According to PBEsol, the band of the Sn-O stretch of OH bonded to Sn (one mode per cell) at the reacting site after the step Sn-O-H* + HfCl4 → Sn-O-HfCl3* + HCl (earlier: SnCl4 binds at O-H and loses Cl as HCl, then H2O replaces the grafted group's Cl with OH, releasing HCl (three times)) on α-cristobalite SiO2(101) with 4.9 single silanols per nm² (1.6 nm² cell) (remark: not checked against measurements; the product may have lower forms) has an infrared intensity (per cell, field normal to the surface) of 18 km/mol.
At the PBEsol level, the band of the bend of SiH bonded to three Si (2 modes per cell) beside the reacting site before the step H2O(g) → OH* + H* (at the two atoms of one dimer (bare Si and bare Ge)) on otherwise H-terminated Si(001)-2×1 (slab model with a cell area of 2.4 nm²) (remark: not checked against measurements) shows an infrared intensity (per cell, field normal to the surface) of 0.1 km/mol.